{"formula": "aqueous conversion of [Pb(C3H4N2)(H2O)5]²⁺ (pentagonal pyramidal, singlet, ligand bound by 1 ring N, protonated at ring N) to [Pb(C3H4N2)(H2O)3]²⁺ (seesaw, singlet, ligand bound by 1 ring N, protonated at ring N)", "case": "balanced by liquid water; ligand, in any protonation state: pyrazole", "xc": "ωB97M-V/SMD//B3LYP-D4 with 12 explicit outer waters and a learned potential's vibrations", "remark": "not checked against measurements; unsure by about 10 kJ/mol", "standard free energy change ΔG° at 25 °C [kJ/mol]": 18.0}
{"formula": "Hf0.5Zr0.5O2:Ba (Pca2₁, 3.12% cation-site substitution, 1.56% of O sites vacant for charge balance)", "case": "(001) film, in-plane biaxial strain -2%, a single quasi-random Zr16Hf15BaO63 configuration", "xc": "r²SCAN+rVV10", "remark": "not checked against measurements", "lattice parameter a [Å]": 5.167, "b-axis lattice constant [Å]": 4.942, "unit-cell parameter c [Å]": 5.158}